Calculated properties

r2SCAN+rVV10 run on α-cristobalite SiO₂(101) surface with 4.9 single silanol groups per nm², band of the bend of OH bonded to Si (mixed with the Si-O stretch of OH bonded to Si; the lower in wavenumber of 2 such; one mode per cell) at the reacting site before the step O-H* + HfCl4 → O-HfCl3* + HCl, 1.6 nm² cell (remark: such values missed their lab check in r2SCAN+rVV10) finished: harmonic frequency = 903 cm-1, harmonic frequency with H replaced by D = 660 cm-1
rev-vdW-DF2 run on otherwise H-passivated Si(001)-(2×1) surface, band of the antisymmetric deformation of SiH3 bonded to Si (mixed with the antisymmetric deformation of SiH3 bonded to Ge; 2 modes per cell) at the reacting site after the step Si2H6(g) → SiH3* + SiH3* (at the two atoms of one dimer (bare Si and bare Ge)), 2.4 nm² cell (remark: the product may have lower forms) finished: intensity-weighted average harmonic wavenumber = 902 cm-1